Computed values

Mo(NtBu)2(NMe2)2 adsorbed on dried amorphous SiO2, with strained, exposed Si and 1.4 free OH per nm², coverage 0.34 per nm², intact; rev-vdW-DF2//r2SCAN+rVV10 (remark: the same calculation in r2SCAN+rVV10 missed its lab check; one small patch, and a learned potential made the glass; the surface is metastable, as it has a lower form); adsorption energy (negative if bound): -3.00 eV
InGaZnO4 (amorphous), O atom (neighbours Ga at 1.83 Å (which has 4 O), Ga at 1.92 Å (4 O), In at 2.28 Å (4 O); 2.8 Å from the defect) at an O vacancy (charge 0; the missing O was bonded to 2 In and 2 Ga; nearest metals In at 1.6 Å, Ga at 2.0 Å, Ga at 2.4 Å, In at 2.6 Å and Zn at 2.9 Å); r2SCAN meta-GGA (remark: not checked against measurements; a learned potential made the glass; with the core hole its sign may differ); initial-state O 1s binding energy relative to the average for oxygen in the defect-free film: -0.42 eV; initial-state chemical shift of the O 1s XPS binding energy from the same atom's defect-free value: -0.36 eV